Calculated properties

compound & symmetry & method & result \\
\hline
HgCd2S2Se & Imm2 & DFT-r2SCAN & crystal density 5.870 g/cm3; mean NN distance 2.574 Å; a 4.238 Å; unit-cell edge length b 4.240 Å; lattice parameter c 17.90 Å; average distance from the Hg site to its 4 nearest neighbors 2.621 Å \\
Na$_{4}$SeS$_{3}$ & P3m1, no. 156 & DFT-HSE06 & crystal density 2.396 g/cm3; mean NN distance 2.564 Å; a 4.532 Å; lattice parameter c 10.41 Å; ⟨d$_{NN}$⟩ for Se 2.289 Å; ⟨d$_{NN}$⟩ for S 2.192 Å \\
LuMoO4F & P-1 & DFT-HSE06 & crystal density 5.270 g/cm3; mean NN distance 1.870 Å; a 5.738 Å; unit-cell edge length b 6.014 Å; lattice parameter c 7.045 Å; average distance from the F site to its 2 nearest neighbors 2.174 Å \\
MgScY & I4mm, no. 107 & DFT-r2SCAN & crystal density 3.272 g/cm3; mean NN distance 3.173 Å; a 3.615 Å; lattice parameter c 12.29 Å; average distance from the Sc site to its 14 nearest neighbors 3.487 Å \\
MgIrGa & I4mm, no. 107 & DFT-PBEsol & crystal density 10.54 g/cm3; mean NN distance 2.628 Å; a 3.157 Å; lattice parameter c 9.052 Å; average distance from the Ir site to its 4 nearest neighbors 2.576 Å \\
Li3AgGe2O6 & P21 & DFT-HSE06 & crystal density 4.265 g/cm3; mean NN distance 1.850 Å; a 6.436 Å; unit-cell edge length b 4.462 Å; lattice parameter c 10.03 Å; β (conventional cell) 91.11 degrees \\
Sn$_{3}$Ge$_{3}$S$_{3}$TeSe$_{2}$ & Cm, no. 8 & DFT-r2SCAN & crystal density 5.149 g/cm3; mean NN distance 2.661 Å; a 6.965 Å; unit-cell edge length b 12.09 Å; lattice parameter c 7.686 Å; β (conventional cell) 107.8 degrees \\
Ti$_{2}$SiGeO$_{8}$ & I$\bar{4}$m2, no. 119 & DFT-HSE06 & crystal density 4.497 g/cm3; mean NN distance 1.722 Å; a 6.287 Å; lattice parameter c 6.061 Å; average distance from the Ti site to its 8 nearest neighbors 2.101 Å \\
PtZnSi & P4/nmm, no. 129 & DFT-r2SCAN & crystal density 9.698 g/cm3; mean NN distance 2.488 Å; a 4.151 Å; lattice parameter c 5.735 Å; average distance from the Zn site to its 10 nearest neighbors 2.808 Å \\
Eu$_{4}$CdSTe$_{4}$ & R3m, no. 160 & DFT-PBEsol & crystal density 7.061 g/cm3; mean NN distance 3.052 Å; a 4.365 Å; lattice parameter c 53.98 Å; average distance from the Eu site to its 6 nearest neighbors 3.120 Å \\
CdSnS$_{2}$ & Amm2, no. 38 & r²SCAN+rVV10 & crystal density 5.432 g/cm3; mean NN distance 2.630 Å; a 3.940 Å; unit-cell edge length b 3.913 Å; lattice parameter c 11.71 Å; average distance from the Cd site to its 5 nearest neighbors 2.741 Å \\
Y$_{4}$Hf$_{3}$ZrBi$_{4}$ & C2/m, no. 12 & DFT-r2SCAN & crystal density 9.575 g/cm3; mean NN distance 3.101 Å; a 6.105 Å; unit-cell edge length b 16.92 Å; lattice parameter c 6.105 Å; β (conventional cell) 90.25 degrees \\